Q: What does HSE06 hybrid DFT give for NaCaSb (Pnma, No. 62)?
A: The theoretical band gap is 1.73 eV.

Q: What does r2SCAN meta-GGA give for CaPd2In (Fm-3m)?
A: The density is 8.03 g/cm³, the energy above competing phases is 40 meV/atom, the cohesive energy is 3.86 eV/atom and the states at Fermi level is 0.46 per eV per atom.

Task: estimate the r2SCAN meta-GGA result for carbon nitride imide (C2HN3) (remark: without LO-TO splitting).
Answer: top optical phonon 3308 cm⁻¹

Q: What does r2SCAN meta-GGA give for Y2ThH9 (Immm, No. 71)?
A: The net moment is 0.00 μB per atom.

Task: estimate the r²SCAN+rVV10 result for RbY2CuSe4 (Cmcm).
Answer: density 5.15 g/cm³, energy above competing phases -23 meV/atom and cohesive energy 4.82 eV/atom

Q: What does GGA-PBEsol give for Ba4Ag3 (I-43d, No. 220)?
A: The mean linear thermal expansion at 300 K in the full quasi-harmonic approximation by PBEsol is 26.8 10⁻⁶/K and the share of the other modes' expansion at 300 K that stiffening modes cancel, by PBEsol is 0.0 %.

Task: estimate the r²SCAN, of the electrons alone, at long wavelengths result for KHgAs (Cmcm).
Answer: birefringence 0.723 and refractive index 2.714

Q: What does r2SCAN meta-GGA give for RuZn3 (I4/mmm)?
A: The energy of formation is -0.11 eV per atom.